DFT results

Task: estimate the DFT (r2SCAN) result for Ag4Ge4Sr3 (space group No. 71).
Answer: imaginary dielectric function ε_2 (interband only) at 3 eV 8.9 and imaginary dielectric function ε_2 (interband only) at 5 eV 6.5

Task: estimate the DFT (r2SCAN) result for Ga3La2PdPt4 (space group No. 115).
Answer: imaginary dielectric function ε_2 (interband only) at 0.5 eV 89, imaginary dielectric function ε_2 (interband only) at 0.75 eV 61, imaginary dielectric function ε_2 (interband only) at 1 eV 37, imaginary dielectric function ε_2 (interband only) at 1.25 eV 33, imaginary dielectric function ε_2 (interband only) at 1.5 eV 21 and imaginary dielectric function ε_2 (interband only) at 2 eV 16

Q: What does DFT (r2SCAN) give for Ag9InZn2 (space group No. 123)?
A: The imaginary dielectric function ε_2 (interband only) at 3 eV is 3.2 and the imaginary dielectric function ε_2 (interband only) at 5 eV is 3.6.

Q: What does r2SCAN+rVV10 give for AgTe3Ti (space group No. 11)?
A: The imaginary dielectric function ε_2 (interband only) at 0.5 eV is 43, the imaginary dielectric function ε_2 (interband only) at 0.75 eV is 22, the imaginary dielectric function ε_2 (interband only) at 1 eV is 20, the imaginary dielectric function ε_2 (interband only) at 1.25 eV is 20, the imaginary dielectric function ε_2 (interband only) at 1.5 eV is 17 and the imaginary dielectric function ε_2 (interband only) at 2 eV is 9.5.

Q: What does DFT (r2SCAN) give for Mg7Zr2 (space group P-31m)?
A: The imaginary dielectric function ε_2 (interband only) at 0.5 eV is 90, the imaginary dielectric function ε_2 (interband only) at 0.75 eV is 58, the imaginary dielectric function ε_2 (interband only) at 1 eV is 43, the imaginary dielectric function ε_2 (interband only) at 1.25 eV is 43, the imaginary dielectric function ε_2 (interband only) at 1.5 eV is 42 and the imaginary dielectric function ε_2 (interband only) at 2 eV is 27.

Q: What does DFT (r2SCAN) give for Ga2RhY5 (space group No. 55)?
A: The imaginary dielectric function ε_2 (interband only) at 0.5 eV is 65, the imaginary dielectric function ε_2 (interband only) at 0.75 eV is 36, the imaginary dielectric function ε_2 (interband only) at 1 eV is 33, the imaginary dielectric function ε_2 (interband only) at 1.25 eV is 28, the imaginary dielectric function ε_2 (interband only) at 1.5 eV is 22 and the imaginary dielectric function ε_2 (interband only) at 2 eV is 18.

Q: What does DFT (r2SCAN) give for Al2Pd3Zn (space group No. 123)?
A: The imaginary dielectric function ε_2 (interband only) at 0.5 eV is 74, the imaginary dielectric function ε_2 (interband only) at 0.75 eV is 21, the imaginary dielectric function ε_2 (interband only) at 1 eV is 9.0, the imaginary dielectric function ε_2 (interband only) at 1.25 eV is 4.3, the imaginary dielectric function ε_2 (interband only) at 1.5 eV is 2.6 and the imaginary dielectric function ε_2 (interband only) at 2 eV is 2.4.

Task: estimate the DFT (r2SCAN) result for AlIn2Zr (space group No. 119).
Answer: imaginary dielectric function ε_2 (interband only) at 0.5 eV 18, imaginary dielectric function ε_2 (interband only) at 0.75 eV 17, imaginary dielectric function ε_2 (interband only) at 1 eV 11, imaginary dielectric function ε_2 (interband only) at 1.25 eV 13, imaginary dielectric function ε_2 (interband only) at 1.5 eV 18 and imaginary dielectric function ε_2 (interband only) at 2 eV 23

Q: What does DFT (r2SCAN) give for CuGeOPa (space group No. 129)?
A: The imaginary dielectric function ε_2 (interband only) at 3 eV is 6.9 and the imaginary dielectric function ε_2 (interband only) at 5 eV is 6.8.

Q: What does DFT (r2SCAN) give for AuCu2Ga (space group No. 59)?
A: The imaginary dielectric function ε_2 (interband only) at 0.5 eV is 76, the imaginary dielectric function ε_2 (interband only) at 0.75 eV is 37, the imaginary dielectric function ε_2 (interband only) at 1 eV is 25, the imaginary dielectric function ε_2 (interband only) at 1.25 eV is 17, the imaginary dielectric function ε_2 (interband only) at 1.5 eV is 11 and the imaginary dielectric function ε_2 (interband only) at 2 eV is 8.4.

Q: What does DFT (r2SCAN) give for Ir3Sc2Zr (space group No. 65)?
A: The imaginary dielectric function ε_2 (interband only) at 0.5 eV is 37, the imaginary dielectric function ε_2 (interband only) at 0.75 eV is 32, the imaginary dielectric function ε_2 (interband only) at 1 eV is 27, the imaginary dielectric function ε_2 (interband only) at 1.25 eV is 30, the imaginary dielectric function ε_2 (interband only) at 1.5 eV is 29 and the imaginary dielectric function ε_2 (interband only) at 2 eV is 15.

Task: estimate the r2SCAN+rVV10 result for As5Sn6 (space group No. 12).
Answer: imaginary dielectric function ε_2 (interband only) at 3 eV 17 and imaginary dielectric function ε_2 (interband only) at 5 eV 3.0

Q: What does DFT (r2SCAN) give for Pt2AgGa2 (space group P4/mbm)?
A: The imaginary dielectric function ε_2 (interband only) at 3 eV is 13 and the imaginary dielectric function ε_2 (interband only) at 5 eV is 6.9.

Task: estimate the DFT (r2SCAN) result for Al12Ca2Pt7 (space group No. 174).
Answer: imaginary dielectric function ε_2 (interband only) at 0.5 eV 61, imaginary dielectric function ε_2 (interband only) at 0.75 eV 40, imaginary dielectric function ε_2 (interband only) at 1 eV 42, imaginary dielectric function ε_2 (interband only) at 1.25 eV 37, imaginary dielectric function ε_2 (interband only) at 1.5 eV 25 and imaginary dielectric function ε_2 (interband only) at 2 eV 18

Task: estimate the DFT (r2SCAN) result for Al2Pd8Sb (space group No. 12).
Answer: imaginary dielectric function ε_2 (interband only) at 0.5 eV 82, imaginary dielectric function ε_2 (interband only) at 0.75 eV 41, imaginary dielectric function ε_2 (interband only) at 1 eV 25, imaginary dielectric function ε_2 (interband only) at 1.25 eV 23, imaginary dielectric function ε_2 (interband only) at 1.5 eV 19 and imaginary dielectric function ε_2 (interband only) at 2 eV 15

Q: What does DFT (r2SCAN) give for BaCuP2Pd (space group No. 119)?
A: The imaginary dielectric function ε_2 (interband only) at 0.5 eV is 17, the imaginary dielectric function ε_2 (interband only) at 0.75 eV is 9.2, the imaginary dielectric function ε_2 (interband only) at 1 eV is 6.3, the imaginary dielectric function ε_2 (interband only) at 1.25 eV is 11, the imaginary dielectric function ε_2 (interband only) at 1.5 eV is 20 and the imaginary dielectric function ε_2 (interband only) at 2 eV is 10.